Calculated properties

Task: estimate the r2SCAN+rVV10 result for Ba₂RhAs (space group #38).
Answer: mean Bader basin volume V_Bader of Ba 29.3 Å3, mean Bader basin volume V_Bader of Rh 29.9 Å3 and mean Bader basin volume V_Bader of As 30.8 Å3

Task: estimate the r2SCAN meta-GGA result for Y₃RhPt₂In₂Sn (space group #38).
Answer: mean Bader basin volume V_Bader of Y 15.2 Å3, mean Bader basin volume V_Bader of Rh 22.3 Å3, mean Bader basin volume V_Bader of Pt 28.7 Å3, mean Bader basin volume V_Bader of In 22.1 Å3 and mean Bader basin volume V_Bader of Sn 23.2 Å3

Task: estimate the r2SCAN meta-GGA result for YFe₂AsN (space group #63).
Answer: mean Bader basin volume V_Bader of Y 13.9 Å3, mean Bader basin volume V_Bader of Fe 11.6 Å3, mean Bader basin volume V_Bader of As 19.5 Å3 and mean Bader basin volume V_Bader of N 13.6 Å3

Q: What does r2SCAN meta-GGA give for Zr₄Mn₄Si₇ (space group #139)?
A: The mean Bader basin volume V_Bader of Zr is 14.1 Å3, the mean Bader basin volume V_Bader of Mn is 11.6 Å3 and the mean Bader basin volume V_Bader of Si is 17.0 Å3.